When methoxo(methyl)bis(methylcyclopentadienyl)hafnium adsorbed on a full inhibitor layer of acetylacetone (enol) (bound by Hacac → C5H7O2* + ½ H2; 2.5 per nm²) on bare Ru(0001) (1.57 nm² cell, gas at 10 Pa) is calculated with transition-state theory on optB88-vdW//r2SCAN+rVV10 (remark: not checked against measurements; with estimated vibrations), the log10 of the equilibrium fractional coverage by the intact molecule at 250 °C, ignoring reactions is -4.2.
When RuO4 adsorbed on a full inhibitor layer of hexafluoroacetylacetone (enol) (bound by Hhfac → C5HO2F6* + ½ H2; 2.7 per nm²), less one molecule per cell, on Cu(111) (clean surface) (supercell area 1.48 nm², p_gas = 10 Pa) is calculated with transition-state theory on optB88-vdW//r2SCAN+rVV10 (remark: not checked against measurements; with estimated vibrations), the log10 of the equilibrium fractional coverage by the intact molecule at 250 °C, ignoring reactions is 0.0.